First-principles data

As1 Ga1 P2 Sb2 (Immm, no. 71) (at 10 GPa) was studied in MS-PBEl, where its electronic DOS in a window of about ±0.2 eV centered on the Fermi energy equals 0.371 states/eV per atom.
CoZn3 (I4/mmm) was studied in DFT-PBEsol, where its electronic DOS in a window of about ±0.2 eV centered on the Fermi energy equals 0.552 states/eV per atom and its average band velocity magnitude at E_F equals 3.757 10⁵ m/s.